With r²SCAN, we obtain for the cobalt nickel beryllium boride CoNiBeB (No. 216) a formation energy of -0.2 eV/atom.
With r2SCAN+rVV10, we obtain for Lu3Pd (Pnma) a formation energy of -0.5 eV/atom.
With r²SCAN, we obtain for the silver uranium vanadium oxide AgUVO6 (No. 14) a formation energy of -2.5 eV/atom.
Calculations on Co3SnBi intermetallic (No. 62) with r2SCAN+rVV10 yield a formation energy of 0.3 eV/atom.
Calculations on the titanium tantalum telluride TiTaTe4 (No. 10) with r2SCAN+rVV10 yield a formation energy of -0.6 eV/atom.
With r²SCAN, we obtain for Li31MnO8SeCl15 (No. 8) a formation energy of -2.0 eV/atom.
Calculations on TiPt2Cd intermetallic (No. 51) with r²SCAN yield a formation energy of -0.7 eV/atom.
Calculations on the calcium cadmium oxide Ca4CdO5 (No. 166) with r2SCAN+rVV10 yield a formation energy of -2.9 eV/atom.